1. β-Ga<sub>2</sub>O<sub>3</sub> (space group C2/m, monoclinic), migration of the Fe interstitial, path: the lowest for long-range travel along one line, charge +2: PBEsol (remark: a rival form or path lies close; the supercell may bias an open shell's anisotropy; not checked against measurements) minimum eigenvalue of ΔP<sub>ij</sub> = P<sub>ij</sub>(saddle) − ⟨P<sub>ij</sub>(ground state)⟩, averaged over orientations, P being the elastic dipole tensor (positive for expansion) -8.5 eV, middle eigenvalue of ΔP = P<sub>saddle</sub> − ⟨P<sub>ground</sub> state⟩, with ⟨ ⟩ the average over orientations (positive for lattice expansion) -7.2 eV, largest principal value of the saddle-point elastic dipole tensor relative to the orientationally averaged ground-state dipole tensor (positive for lattice expansion) 3.6 eV
2. hexagonal La2O3 (space group P-3m1), Sn migration by the interstitial mechanism, path: the lowest for long-range travel within one plane, charge +4: r2SCAN (remark: a rival form or path lies close; not checked against measurements) minimum eigenvalue of ΔP<sub>ij</sub> = P<sub>ij</sub>(saddle) − ⟨P<sub>ij</sub>(ground state)⟩, averaged over orientations, P being the elastic dipole tensor (positive for expansion) 1.0 eV, middle eigenvalue of ΔP = P<sub>saddle</sub> − ⟨P<sub>ground</sub> state⟩, with ⟨ ⟩ the average over orientations (positive for lattice expansion) 6.3 eV, largest principal value of the saddle-point elastic dipole tensor relative to the orientationally averaged ground-state dipole tensor (positive for lattice expansion) 10.0 eV
3. fcc Rh, V<sub>Rh</sub>-mediated Al<sub>Rh</sub> diffusion, path: the lowest for long-range travel: RPBE (remark: a rival form or path lies close; the same calculation in PBEsol missed its lab check) minimum eigenvalue of ΔP<sub>ij</sub> = P<sub>ij</sub>(saddle) − ⟨P<sub>ij</sub>(ground state)⟩, averaged over orientations, P being the elastic dipole tensor (positive for expansion) 0.2 eV, middle eigenvalue of ΔP = P<sub>saddle</sub> − ⟨P<sub>ground</sub> state⟩, with ⟨ ⟩ the average over orientations (positive for lattice expansion) 0.2 eV, largest principal value of the saddle-point elastic dipole tensor relative to the orientationally averaged ground-state dipole tensor (positive for lattice expansion) 9.9 eV
4. diamond (C), migration of the Mn interstitial, path: the lowest for long-range travel, charge 0: HSE06 (remark: a change of spin could lower the barrier; the same calculation in r2SCAN missed its lab check) minimum eigenvalue of ΔP<sub>ij</sub> = P<sub>ij</sub>(saddle) − ⟨P<sub>ij</sub>(ground state)⟩, averaged over orientations, P being the elastic dipole tensor (positive for expansion) -28.8 eV, middle eigenvalue of ΔP = P<sub>saddle</sub> − ⟨P<sub>ground</sub> state⟩, with ⟨ ⟩ the average over orientations (positive for lattice expansion) 21.6 eV, largest principal value of the saddle-point elastic dipole tensor relative to the orientationally averaged ground-state dipole tensor (positive for lattice expansion) 21.6 eV
5. HfO2 (space group Pca21), C migration by the vacancy mechanism, path: the lowest for long-range travel along one line, on O's site, paired with a vacancy of O, charge -2: r2SCAN (remark: a rival form or path lies close; not checked against measurements) minimum eigenvalue of ΔP<sub>ij</sub> = P<sub>ij</sub>(saddle) − ⟨P<sub>ij</sub>(ground state)⟩, averaged over orientations, P being the elastic dipole tensor (positive for expansion) -8.9 eV, middle eigenvalue of ΔP = P<sub>saddle</sub> − ⟨P<sub>ground</sub> state⟩, with ⟨ ⟩ the average over orientations (positive for lattice expansion) 5.7 eV, largest principal value of the saddle-point elastic dipole tensor relative to the orientationally averaged ground-state dipole tensor (positive for lattice expansion) 15.1 eV
6. 4H-SiC (space group P6<sub>3</sub>mc, hexagonal), migration of the O interstitial, path: the lowest for long-range travel within one plane, charge -2: r2SCAN (remark: unreliable, as a carrier is only weakly bound; not checked against measurements) minimum eigenvalue of ΔP<sub>ij</sub> = P<sub>ij</sub>(saddle) − ⟨P<sub>ij</sub>(ground state)⟩, averaged over orientations, P being the elastic dipole tensor (positive for expansion) -5.4 eV, middle eigenvalue of ΔP = P<sub>saddle</sub> − ⟨P<sub>ground</sub> state⟩, with ⟨ ⟩ the average over orientations (positive for lattice expansion) -0.3 eV, largest principal value of the saddle-point elastic dipole tensor relative to the orientationally averaged ground-state dipole tensor (positive for lattice expansion) 13.7 eV
7. Mo (space group Im-3m, cubic), V<sub>Mo</sub>-mediated Ta<sub>Mo</sub> diffusion, path: the lowest for long-range travel: PBEsol (remark: a rival form or path lies close; this method missed its lab check) minimum eigenvalue of ΔP<sub>ij</sub> = P<sub>ij</sub>(saddle) − ⟨P<sub>ij</sub>(ground state)⟩, averaged over orientations, P being the elastic dipole tensor (positive for expansion) -4.6 eV, middle eigenvalue of ΔP = P<sub>saddle</sub> − ⟨P<sub>ground</sub> state⟩, with ⟨ ⟩ the average over orientations (positive for lattice expansion) 2.0 eV, largest principal value of the saddle-point elastic dipole tensor relative to the orientationally averaged ground-state dipole tensor (positive for lattice expansion) 2.7 eV
8. diamond cubic Si (space group Fd-3m, cubic), migration of the Zr interstitial, path: the lowest for long-range travel, charge +1: PBEsol (remark: a change of spin could lower the barrier; the same calculation in r2SCAN missed its lab check) minimum eigenvalue of ΔP<sub>ij</sub> = P<sub>ij</sub>(saddle) − ⟨P<sub>ij</sub>(ground state)⟩, averaged over orientations, P being the elastic dipole tensor (positive for expansion) -6.8 eV, middle eigenvalue of ΔP = P<sub>saddle</sub> − ⟨P<sub>ground</sub> state⟩, with ⟨ ⟩ the average over orientations (positive for lattice expansion) 8.1 eV, largest principal value of the saddle-point elastic dipole tensor relative to the orientationally averaged ground-state dipole tensor (positive for lattice expansion) 10.6 eV
9. cubic Y2O3 (space group Ia-3), Ge migration by the interstitial mechanism, path: the lowest for long-range travel, charge +4: r2SCAN (remark: not checked against measurements) minimum eigenvalue of ΔP<sub>ij</sub> = P<sub>ij</sub>(saddle) − ⟨P<sub>ij</sub>(ground state)⟩, averaged over orientations, P being the elastic dipole tensor (positive for expansion) -16.3 eV, middle eigenvalue of ΔP = P<sub>saddle</sub> − ⟨P<sub>ground</sub> state⟩, with ⟨ ⟩ the average over orientations (positive for lattice expansion) -6.3 eV, largest principal value of the saddle-point elastic dipole tensor relative to the orientationally averaged ground-state dipole tensor (positive for lattice expansion) 3.8 eV
10. β-Si<sub>3</sub>N<sub>4</sub>, migration of the H interstitial, path: the lowest for long-range travel along one line, charge -1: PBEsol (remark: not checked against measurements) minimum eigenvalue of ΔP<sub>ij</sub> = P<sub>ij</sub>(saddle) − ⟨P<sub>ij</sub>(ground state)⟩, averaged over orientations, P being the elastic dipole tensor (positive for expansion) -13.3 eV, middle eigenvalue of ΔP = P<sub>saddle</sub> − ⟨P<sub>ground</sub> state⟩, with ⟨ ⟩ the average over orientations (positive for lattice expansion) -8.1 eV, largest principal value of the saddle-point elastic dipole tensor relative to the orientationally averaged ground-state dipole tensor (positive for lattice expansion) 0.6 eV
11. HfZrO4 (space group Pc), Ag migration by the interstitial mechanism, an ordered alloy, path: the lowest for long-range travel along one line, charge +1: PBEsol (remark: a rival form or path lies close; not checked against measurements) minimum eigenvalue of ΔP<sub>ij</sub> = P<sub>ij</sub>(saddle) − ⟨P<sub>ij</sub>(ground state)⟩, averaged over orientations, P being the elastic dipole tensor (positive for expansion) -10.1 eV, middle eigenvalue of ΔP = P<sub>saddle</sub> − ⟨P<sub>ground</sub> state⟩, with ⟨ ⟩ the average over orientations (positive for lattice expansion) 3.0 eV, largest principal value of the saddle-point elastic dipole tensor relative to the orientationally averaged ground-state dipole tensor (positive for lattice expansion) 18.2 eV
12. hcp Co (space group P63/mmc), Co migration by the vacancy mechanism, path: a nearest-neighbour hop in the basal plane: PBEsol (remark: the same calculation in RPBE missed its lab check) minimum eigenvalue of ΔP<sub>ij</sub> = P<sub>ij</sub>(saddle) − ⟨P<sub>ij</sub>(ground state)⟩, averaged over orientations, P being the elastic dipole tensor (positive for expansion) -2.0 eV, middle eigenvalue of ΔP = P<sub>saddle</sub> − ⟨P<sub>ground</sub> state⟩, with ⟨ ⟩ the average over orientations (positive for lattice expansion) 2.4 eV, largest principal value of the saddle-point elastic dipole tensor relative to the orientationally averaged ground-state dipole tensor (positive for lattice expansion) 6.1 eV
13. monoclinic ZrO<sub>2</sub> (space group P2<sub>1</sub>/c, monoclinic), migration of the Si interstitial, path: the lowest for long-range travel within one plane, charge +4: PBEsol (remark: not checked against measurements) minimum eigenvalue of ΔP<sub>ij</sub> = P<sub>ij</sub>(saddle) − ⟨P<sub>ij</sub>(ground state)⟩, averaged over orientations, P being the elastic dipole tensor (positive for expansion) -18.5 eV, middle eigenvalue of ΔP = P<sub>saddle</sub> − ⟨P<sub>ground</sub> state⟩, with ⟨ ⟩ the average over orientations (positive for lattice expansion) 4.5 eV, largest principal value of the saddle-point elastic dipole tensor relative to the orientationally averaged ground-state dipole tensor (positive for lattice expansion) 14.6 eV
14. alpha-Al2O3 (space group R-3c), He migration by the interstitial mechanism, path: the lowest for long-range travel, charge 0: HSE06 (remark: not checked against measurements) minimum eigenvalue of ΔP<sub>ij</sub> = P<sub>ij</sub>(saddle) − ⟨P<sub>ij</sub>(ground state)⟩, averaged over orientations, P being the elastic dipole tensor (positive for expansion) -1.7 eV, middle eigenvalue of ΔP = P<sub>saddle</sub> − ⟨P<sub>ground</sub> state⟩, with ⟨ ⟩ the average over orientations (positive for lattice expansion) 4.9 eV, largest principal value of the saddle-point elastic dipole tensor relative to the orientationally averaged ground-state dipole tensor (positive for lattice expansion) 10.0 eV
15. α-Ti (space group P6<sub>3</sub>/mmc, hexagonal), V<sub>Ti</sub>-mediated Mo<sub>Ti</sub> diffusion, path: the lowest for long-range travel: RPBE (remark: a rival form or path lies close; the same calculation in PBEsol missed its lab check) minimum eigenvalue of ΔP<sub>ij</sub> = P<sub>ij</sub>(saddle) − ⟨P<sub>ij</sub>(ground state)⟩, averaged over orientations, P being the elastic dipole tensor (positive for expansion) -2.9 eV, middle eigenvalue of ΔP = P<sub>saddle</sub> − ⟨P<sub>ground</sub> state⟩, with ⟨ ⟩ the average over orientations (positive for lattice expansion) -2.3 eV, largest principal value of the saddle-point elastic dipole tensor relative to the orientationally averaged ground-state dipole tensor (positive for lattice expansion) 2.1 eV
16. c-In<sub>2</sub>O<sub>3</sub>, migration of the Cu interstitial, path: the lowest for long-range travel, charge +1: HSE06 (remark: not checked against measurements) minimum eigenvalue of ΔP<sub>ij</sub> = P<sub>ij</sub>(saddle) − ⟨P<sub>ij</sub>(ground state)⟩, averaged over orientations, P being the elastic dipole tensor (positive for expansion) -3.3 eV, middle eigenvalue of ΔP = P<sub>saddle</sub> − ⟨P<sub>ground</sub> state⟩, with ⟨ ⟩ the average over orientations (positive for lattice expansion) 0.1 eV, largest principal value of the saddle-point elastic dipole tensor relative to the orientationally averaged ground-state dipole tensor (positive for lattice expansion) 1.0 eV
17. hcp Ru, V<sub>Ru</sub>-mediated Ge<sub>Ru</sub> diffusion, path: the lowest for long-range travel: r2SCAN (remark: a rival form or path lies close; the same calculation in PBEsol missed its lab check) minimum eigenvalue of ΔP<sub>ij</sub> = P<sub>ij</sub>(saddle) − ⟨P<sub>ij</sub>(ground state)⟩, averaged over orientations, P being the elastic dipole tensor (positive for expansion) -0.9 eV, middle eigenvalue of ΔP = P<sub>saddle</sub> − ⟨P<sub>ground</sub> state⟩, with ⟨ ⟩ the average over orientations (positive for lattice expansion) 2.7 eV, largest principal value of the saddle-point elastic dipole tensor relative to the orientationally averaged ground-state dipole tensor (positive for lattice expansion) 12.0 eV
18. zinc-blende GaP (space group F-43m, cubic), migration of the B interstitial, path: the lowest for long-range travel, charge +1: HSE06 (remark: not checked against measurements) minimum eigenvalue of ΔP<sub>ij</sub> = P<sub>ij</sub>(saddle) − ⟨P<sub>ij</sub>(ground state)⟩, averaged over orientations, P being the elastic dipole tensor (positive for expansion) -6.2 eV, middle eigenvalue of ΔP = P<sub>saddle</sub> − ⟨P<sub>ground</sub> state⟩, with ⟨ ⟩ the average over orientations (positive for lattice expansion) -1.8 eV, largest principal value of the saddle-point elastic dipole tensor relative to the orientationally averaged ground-state dipole tensor (positive for lattice expansion) 0.0 eV
19. quartz-type GeO<sub>2</sub>, V<sub>O</sub>-mediated F<sub>O</sub> diffusion, path: the lowest for long-range travel, charge +1: r2SCAN (remark: a rival form or path lies close; not checked against measurements) minimum eigenvalue of ΔP<sub>ij</sub> = P<sub>ij</sub>(saddle) − ⟨P<sub>ij</sub>(ground state)⟩, averaged over orientations, P being the elastic dipole tensor (positive for expansion) -6.4 eV, middle eigenvalue of ΔP = P<sub>saddle</sub> − ⟨P<sub>ground</sub> state⟩, with ⟨ ⟩ the average over orientations (positive for lattice expansion) -1.0 eV, largest principal value of the saddle-point elastic dipole tensor relative to the orientationally averaged ground-state dipole tensor (positive for lattice expansion) 0.6 eV
20. Cu (space group Fm-3m), Ga migration by the vacancy mechanism, path: the lowest for long-range travel, on Cu's site, paired with a vacancy of Cu: RPBE (remark: a rival form or path lies close; the same calculation in PBEsol missed its lab check) minimum eigenvalue of ΔP<sub>ij</sub> = P<sub>ij</sub>(saddle) − ⟨P<sub>ij</sub>(ground state)⟩, averaged over orientations, P being the elastic dipole tensor (positive for expansion) -0.8 eV, middle eigenvalue of ΔP = P<sub>saddle</sub> − ⟨P<sub>ground</sub> state⟩, with ⟨ ⟩ the average over orientations (positive for lattice expansion) 0.1 eV, largest principal value of the saddle-point elastic dipole tensor relative to the orientationally averaged ground-state dipole tensor (positive for lattice expansion) 5.0 eV
21. wurtzite GaN (space group P6<sub>3</sub>mc, hexagonal), V<sub>Ga</sub>-mediated Zn<sub>Ga</sub> diffusion, path: the lowest for long-range travel within one plane, charge -4: PBEsol (remark: the pair may not be bound; a rival form or path lies close; not checked against measurements) minimum eigenvalue of ΔP<sub>ij</sub> = P<sub>ij</sub>(saddle) − ⟨P<sub>ij</sub>(ground state)⟩, averaged over orientations, P being the elastic dipole tensor (positive for expansion) -11.0 eV, middle eigenvalue of ΔP = P<sub>saddle</sub> − ⟨P<sub>ground</sub> state⟩, with ⟨ ⟩ the average over orientations (positive for lattice expansion) -2.6 eV, largest principal value of the saddle-point elastic dipole tensor relative to the orientationally averaged ground-state dipole tensor (positive for lattice expansion) 5.2 eV
22. wurtzite AlN (space group P63mc), B migration by the vacancy mechanism, path: the lowest for long-range travel within one plane, on Al's site, paired with a vacancy of Al, charge -3: PBEsol (remark: a rival form or path lies close; not checked against measurements) minimum eigenvalue of ΔP<sub>ij</sub> = P<sub>ij</sub>(saddle) − ⟨P<sub>ij</sub>(ground state)⟩, averaged over orientations, P being the elastic dipole tensor (positive for expansion) -9.0 eV, middle eigenvalue of ΔP = P<sub>saddle</sub> − ⟨P<sub>ground</sub> state⟩, with ⟨ ⟩ the average over orientations (positive for lattice expansion) 2.4 eV, largest principal value of the saddle-point elastic dipole tensor relative to the orientationally averaged ground-state dipole tensor (positive for lattice expansion) 7.5 eV
23. bcc Nb, V<sub>Nb</sub>-mediated Cu<sub>Nb</sub> diffusion, path: the lowest for long-range travel: PBEsol (remark: an unconfirmed saddle; this method missed its lab check) minimum eigenvalue of ΔP<sub>ij</sub> = P<sub>ij</sub>(saddle) − ⟨P<sub>ij</sub>(ground state)⟩, averaged over orientations, P being the elastic dipole tensor (positive for expansion) -0.8 eV, middle eigenvalue of ΔP = P<sub>saddle</sub> − ⟨P<sub>ground</sub> state⟩, with ⟨ ⟩ the average over orientations (positive for lattice expansion) 4.0 eV, largest principal value of the saddle-point elastic dipole tensor relative to the orientationally averaged ground-state dipole tensor (positive for lattice expansion) 4.0 eV
24. α-Ta, V<sub>Ta</sub>-mediated Al<sub>Ta</sub> diffusion, path: the lowest for long-range travel: RPBE (remark: a rival form or path lies close; the same calculation in PBEsol missed its lab check) minimum eigenvalue of ΔP<sub>ij</sub> = P<sub>ij</sub>(saddle) − ⟨P<sub>ij</sub>(ground state)⟩, averaged over orientations, P being the elastic dipole tensor (positive for expansion) -2.7 eV, middle eigenvalue of ΔP = P<sub>saddle</sub> − ⟨P<sub>ground</sub> state⟩, with ⟨ ⟩ the average over orientations (positive for lattice expansion) 2.2 eV, largest principal value of the saddle-point elastic dipole tensor relative to the orientationally averaged ground-state dipole tensor (positive for lattice expansion) 2.5 eV